Calculated properties

Compound & Case & Method & Remark & Result \\
\hline
amorphous SiO$_{2}$ with 4.1 OH per 100 Å² of surface & reaction O-H* + SiCl4 → O-SiCl3* + HCl, 1.45 nm² cell, gas at 10 Pa & transition-state theory on optB88-vdW//r2SCAN+rVV10 & r2SCAN+rVV10 missed its lab check on sticking probabilities; one patch of a glass that a learned potential made; the slab has a lower form & decadic logarithm of the reverse reaction rate constant, k in s⁻¹, at 250 °C -0.7; log10 of the reaction probability per impingement at T = 250 °C -9.7 \\
F at an asymmetric GB (misorientation angle 70°, planes (10 $\bar{6}$ $\bar{4}$ 1)/(8 $\bar{6}$ $\bar{2}$ $\bar{9}$)) in Ru (hcp) & lowest arrangement found, 1.99 solute atoms per nm² & LAK + Landauer transport & the same calculation in r2SCAN missed its lab check on pure metals' clean boundaries; the solute changed the boundary's structure & segregation-induced change in GB specific resistance 0.186 fΩ m²; areal resistance 0.951 fΩ m²; mean electron reflection probability for incidence from the (10 $\bar{6}$ $\bar{4}$ 1) grain 57.5 %; mean electron reflection probability for incidence from the (8 $\bar{6}$ $\bar{2}$ $\bar{9}$) grain 62.6 %; areal Landauer conductance 0.6313 ×10¹⁵ S/m² \\
the gas-phase dissociative electron attachment e⁻ + Cu(NH2)2 → Cu(NH2)⁻ + NH2 & - & B2GP-PLYP-D3(BJ)//ωB97X-D3(BJ) & not checked against measurements; the double hybrid and the other functionals disagree & thermodynamic threshold energy at 0 K 1.24 eV \\
bare α-MoO3(010) & ligand transfer O* + BBr3 → O-BBr2* + Br*, which hands Br to a top Mo atom (originally bonded to 6 O), 1.29 nm² cell & transition-state theory on HSE06-D3(BJ)//r2SCAN+rVV10 & not checked against measurements; a higher saddle may lie on the way; its electronic state is in doubt; the saddle covers only a later part of the step; the slab may be too thin & base-10 logarithm of the forward rate constant in s⁻¹ at 150 °C, with the adsorbed state as the initial state 6.0; base-10 logarithm of the forward rate constant in s⁻¹ at 250 °C, with the adsorbed state as the initial state 7.2; base-10 logarithm of the forward rate constant in s⁻¹ at 350 °C, with the adsorbed state as the initial state 8.1 \\
aqueous ligand substitution [SiF$_{4}$(H$_{2}$O)$_{2}$] + F⁻ → [SiF$_{5}$(H$_{2}$O)]⁻ + H$_{2}$O & - & ωB97M-V/C-PCM//B3LYP-D4 with no outer waters & the same calculation in ωB97M-V/SMD missed its lab check & log10 of the complex formation constant at 25 °C 22.6 \\
aqueous half-reaction [Cr(OH)3(H2O)3] + H⁺ + e⁻ ⇌ [Cr(OH)2(H2O)3] + H2O & - & ωB97M-V/C-PCM//B3LYP-D4 with no outer waters & the same calculation in ωB97M-V/SMD missed its lab check & E⁰ vs. standard hydrogen electrode -0.31 V \\
gas-phase reaction Sc(SH)3 → Sc(SH)2 + SH & - & a collision-limit estimate on PBE0-D3(BJ) & not checked against measurements & maximum possible log10 k∞ at 200 °C, k∞ in s⁻¹ -24.0; maximum possible log10 k∞ at 300 °C, k∞ in s⁻¹ -16.7; maximum possible log10 k∞ at 400 °C, k∞ in s⁻¹ -11.6 \\
Zn-Hf co-doped wurtzite AlN with 16.7% Zn and 16.7% Hf on the cation sites & (0001) film at +2% biaxial strain, one quasi-random Al32Zn8Hf8N48 cell, single domain & PBEsol & not checked against measurements & stress-form piezoelectric constant (e33) 2.89 C/m2; stress-form piezoelectric constant (e31) -0.58 C/m2; stress-form piezoelectric constant (e15) -0.19 C/m2; e31,f -2.32 C/m2 \\